Computed values

Task: estimate the PBEsol ΔSCF on r2SCAN geometries result for a defect pair of hafnium at the silicon position and a silicon vacancy defect in low quartz (silica) (charge 0, atom: O with 1 Si at 1.60 Å and 1 Hf at 2.05 Å, 1.7 Å from the defect) (remark: such values missed their lab check).
Answer: O 1s core-level shift relative to the perfect crystal -1.79 eV

Task: estimate the HSE06 ΔSCF on r2SCAN+rVV10 geometries result for an O atom (in C5HF6O2; bonded to C, and to Zr of the surface; one of 2 alike) of reacted hexafluoroacetylacetone (enol) (split into C5HF6O2 (on Zr) and H (on O)) on monoclinic ZrO2(-111) hydroxylated to 4.5 bridged OH groups/nm² (θ = 0.75 nm⁻²) (remark: not checked against measurements; other products may be lower; less sure, as electrons probably drifted into a level that the hole pulls down).
Answer: core-level O 1s binding-energy shift (relative to O bonded to C in gaseous Hhfac) -1.94 eV

Q: What does r2SCAN ΔSCF give for an O atom (neighbours Ga at 1.89 Å (which has 5 O), In at 2.17 Å (6 O), In at 2.24 Å (6 O), In at 2.36 Å (6 O)) in a-InGaZnO4 model prepared by cooling at 3 K/ps (defect-free quenched configuration #4) (remark: not checked against measurements; a learned potential made the glass)?
A: The O 1s core-level shift (CLS) from the mean O binding energy in the pristine film is 0.05 eV.

Task: estimate the PBEsol ΔSCF on HSE06 geometries result for an O atom (bonded to 1 Si at 1.61 Å and 1 Hf at 2.12 Å with an angle of 126°; 0.7 Å into the amorphous SiO2 from the interface) in a stack of orthorhombic Hf0.5Zr0.5O2(100)/amorphous SiO2 stack (remark: atoms' shifts narrowly missed their lab check; one small model of the interface; the alloy is an ordered stand-in; includes this model's interface dipole).
Answer: O 1s binding energy minus its mean value inside the orthorhombic Hf0.5Zr0.5O2 -0.28 eV, initial-state part of the O 1s shift (relative to the mean line inside the orthorhombic Hf0.5Zr0.5O2) -0.94 eV and final-state (screening) part of the O 1s shift (relative to the mean line inside the orthorhombic Hf0.5Zr0.5O2) 0.66 eV